{"compound": "beta-SnS", "space_group": "No. 63", "method": "r²SCAN+rVV10", "valence-band-edge weight projected onto tin s orbitals [%]": 42}
{"compound": "BaPdF₄", "space_group": "No. 131", "method": "r²SCAN+rVV10", "ΔE_f [eV/atom]": -2.77}
{"compound": "Gd2Co7-type La₂Co₇", "method": "PBE", "volume [Å³/atom]": 15.2}
{"compound": "CsBiO₂", "space_group": "No. 14", "method": "r²SCAN+rVV10", "volume [Å³/atom]": 22.7}